{"compound": "Ag1 Li1 Mo1 O4", "space_group": "I-4", "method": "MACE-MPA-0 (machine-learned potential)", "lowest zone-center optical phonon frequency (negative if imaginary) [1/cm]": 59.70}
{"compound": "Ni4 Pt3", "space_group": "R3", "method": "EAM (force field)", "lowest zone-center optical phonon frequency (negative if imaginary) [1/cm]": 87.36}
{"compound": "La4 Li1 Pd3", "space_group": "Pmm2", "method": "PET-OMAD-S (machine-learned potential)", "lowest zone-center optical phonon frequency (negative if imaginary) [1/cm]": 33.93}
{"compound": "Cu1 Na1 S1", "space_group": "P6_3/mmc", "method": "PET-MAD-S 1.6 (machine-learned potential)", "lowest zone-center optical phonon frequency (negative if imaginary) [1/cm]": 68.56}
{"compound": "Hf1 N1 Sc1 Ti1", "space_group": "P-3m1", "method": "PBEsol", "lowest zone-center optical phonon frequency (negative if imaginary) [1/cm]": 25.90}
{"compound": "caesium uranyl chloride (Cs2UO2Cl4)", "space_group": "C2/m", "experimental value": "refractive index 1.608 (at 589 nm, least principal value)", "method": "PBEsol", "lowest zone-center optical phonon frequency (negative if imaginary) [1/cm]": 31.71, "direction-averaged optical dielectric constant": 2.990, "directionally averaged long-wavelength refractive index": 1.729}
{"compound": "Mo1 V11", "space_group": "Immm", "method": "SevenNet-l3i5 (machine-learned potential)", "lowest zone-center optical phonon frequency (negative if imaginary) [1/cm]": 73.04}
{"compound": "Rh2CoAl3", "space_group": "Cmmm", "method": "SevenNet-0 (machine-learned potential)", "lowest zone-center optical phonon frequency (negative if imaginary) [1/cm]": 98.36}
{"compound": "Al1 O1 Sb1 Zn1", "space_group": "P4/nmm", "method": "MACE-MPA-0 (machine-learned potential)", "lowest zone-center optical phonon frequency (negative if imaginary) [1/cm]": -51.32}
{"compound": "Pb1 S5 Sr4", "space_group": "I4/m", "method": "PET-MAD-S 1.6 (machine-learned potential)", "lowest zone-center optical phonon frequency (negative if imaginary) [1/cm]": 33.27}
{"compound": "Li3 Pd2 Pt1 Si3 Y3", "space_group": "Imm2", "method": "PET-OMAD-S (machine-learned potential)", "lowest zone-center optical phonon frequency (negative if imaginary) [1/cm]": 44.64}
{"compound": "ordered Hg0.4Zn0.6S", "space_group": "R3m", "method": "PBEsol", "lowest zone-center optical phonon frequency (negative if imaginary) [1/cm]": 22.56}